Calculated properties

formula & space group & system & theory & remark & isotropic HFCC for lanthanum-139 [MHz] & ¹³⁹La dipolar hyperfine term A$_{dip}$ (A∥ = A$_{iso}$ + 2A_dip) [MHz] \\
\hline
hexagonal lanthanum oxide & No. 164 & Sn$_{\mathrm{La}}$ defect, charge 0, spin 1/2, about C3v symmetry, nucleus: La with 7 O at 2.38 to 2.76 Å, 5.33 Å from the atom with the most spin, mean of 3 alike & r2SCAN on HSE06 geometries & this charge is never the stable one; the isotropic part lacks core polarization & 8.57 & 0.19 \\